When the (110) surface of CdZnS2 (space group Pmc21) (3.4 Å film) is calculated with HSE06, the electron affinity is 3.12 eV.

When the neutral Se(In) defect (site 7 of 8) in a sheet of In8Te2Se3S3 (32-atom simulation cell) is calculated with vdW-DF2 (remark: doubtful: the cell, or its vacuum, may be too small for this result), the electron affinity is 4.81 eV.

We ran HISS on a (100)-oriented surface of orthorhombic NiGdO3 (5.5 Å thick) (remark: doubtful: this k-mesh is coarse for a metal) and found that its electron affinity is 5.30 eV.

When a sheet of Ga6Te4SeS (space group Cm) (1 layer) is calculated with r2SCAN+D3(BJ) (remark: doubtful), the electron affinity is 3.59 eV.

We ran HISS on the (110) surface of SrSnO3 (space group Cmcm) (9.2 Å film) and found that its electron affinity is 2.33 eV.

We ran optPBE-vdW on a (010)-oriented surface of InRbP (space group #12) (10.4 Å thick) and found that its electron affinity is 2.52 eV.

We ran LDA on a (110)-oriented surface of LiRbO (space group #62) (9.2 Å thick) and found that its electron affinity is 1.46 eV.

We ran HSEsol on a (010)-oriented surface of CsAsH (space group #12) (11.3 Å thick) and found that its electron affinity is 1.46 eV.

We ran HISS on a (100)-oriented surface of K5H4F (space group #71) (3.9 Å thick) and found that its electron affinity is 0.70 eV.

When a (001)-oriented surface of NbSr2N3 (space group #15) (12.5 Å thick) is calculated with sX-LDA, the electron affinity is 2.24 eV.

When a 2D sheet of N2S3Cl2 (space group #4) (thickness of 3 layers) is calculated with TASK (remark: doubtful), the electron affinity is 4.08 eV.

When a (010)-oriented surface of Hg3S2Te (space group #9) (6.5 Å thick) is calculated with r2SCAN, the electron affinity is 4.33 eV.